First-principles data

r²SCAN gives CsGaTe2 (space group Ama2) (+1.5% shear strain between [100] and [001]) an electron effective mass of 0.76 m_e.
MVS predicts that bromoform (CHBr3) (space group P63) has an electron effective mass of 1.51 m_e.
r²SCAN gives monoclinic Li5BiO5 (space group C2/m, monoclinic) an electron effective mass of 0.58 m_e.
rev-vdW-DF2 gives orthorhombic AlGaS2Se (space group Cmc2_1, orthorhombic) (biaxial ε∥ = -1.6%, (010) plane) (remark: doubtful) an electron effective mass of 0.40 m_e.
GFN1-xTB (tight binding) predicts that orthorhombic ZrS3 (space group Cmcm, orthorhombic) (remark: doubtful: it relaxed to a cell whose proportions differ from the given one's by over 8%) has an electron effective mass of 0.58 m_e.
BEEF-vdW gives tetragonal CsBe4As3 (space group P4/mmm, tetragonal) an electron effective mass of 0.39 m_e.
mBJ gives orthorhombic KNbO3 (space group Amm2, orthorhombic) (+1.5% shear deformation between [001] and [100]) (remark: doubtful: the cells may differ in a second way, such as a distortion that only some of them made, so their differences needn't come from the stated change) an electron effective mass of 0.69 m_e.
TPSS predicts that orthorhombic La2TaNbO8 (space group Pnc2, orthorhombic) (pressure: 12 GPa) has an electron effective mass of 2.43 m_e.
HSE06 predicts that Li2Ga2Se3Te (space group C2) has an electron effective mass of 0.26 m_e.
LDA (VWN) gives cubic AgCdF3 (space group Pm-3m, cubic) an electron effective mass of 0.41 m_e.
r²SCAN predicts that trigonal RbKPb2Bi2 (space group P3m1, trigonal) (remark: doubtful) has an electron effective mass of 0.21 m_e.
GGA-PBEsol gives rhombohedral CsLaOTe (space group R3m, rhombohedral) an electron effective mass of 0.59 m_e.
GGA-PBEsol gives rhombohedral CdAl4Sb4Se (space group R3m, rhombohedral) (+1.2% [11-20] uniaxial strain) an electron effective mass of 0.10 m_e.
HSE06 gives Si2H2Cl4 (space group P21/c) (+0.5% uniaxial strain along [001]) (remark: doubtful) an electron effective mass of 1.68 m_e.
LDA predicts that monoclinic KRb5Ag2Br4 (space group C2/m, monoclinic) has an electron effective mass of 0.62 m_e.
LAK predicts that hexagonal ZnCN2 (space group P6_3/mmc, hexagonal) (remark: doubtful) has an electron effective mass of 0.50 m_e.
HSE06+D3 predicts that orthorhombic SnCl3Br (space group Pmn2_1, orthorhombic) (pressure: 1 GPa) has an electron effective mass of 0.72 m_e.
r²SCAN gives ZrO2 (space group P42/nmc) (+0.75% shear strain between [100] and [001]) an electron effective mass of 0.83 m_e.
SCAN+rVV10 predicts that TlLiZnS2 (space group I-4m2) has an electron effective mass of 0.29 m_e.
TASK gives 8H-SiC (biaxial ε∥ = -0.8%, (11-20) plane) an electron effective mass of 0.35 m_e. Experiment gives unstrained SiC (phase not stated) an electron mass of 0.6 m_e (mean value).
HSE06+D3 gives In4Ga2Se5S (space group P3m1) (+2.4% uniaxial strain along [1-100]) an electron effective mass of 0.15 m_e.
HISS gives triclinic C10H24Cu2N4O8 (space group P-1, triclinic) (remark: not the ground state; doubtful: the k-points may have missed a band edge, or a crossing of bands) an electron effective mass of 5.60 m_e.
r2SCAN+rVV10 predicts that monoclinic ordered Sn0.5Ge0.5Se (space group Pm, monoclinic) (+0.75% [010] uniaxial strain) (remark: doubtful) has an electron effective mass of 0.32 m_e.
EV93 gives monoclinic GaAl2P3 (space group Cc, monoclinic) (remark: doubtful) an electron effective mass of 0.39 m_e.